Simulation summary

## KGaF4 [Cmcm]
r2SCAN results
enthalpy of formation: -3.03 eV atom⁻¹

## GaNiSc [P-62m]
r2SCAN results
modulus of rigidity (G): 45 GPa
Young's modulus of elasticity: 120 GPa

## La2Th4Pb2C [I4/mmm]
r²SCAN+rVV10 results
enthalpy of formation: -0.30 eV atom⁻¹

## CsGeI3 [R3m]
r2SCAN results
electronic dielectric permittivity ε_el (r2SCAN meta-GGA): 6.82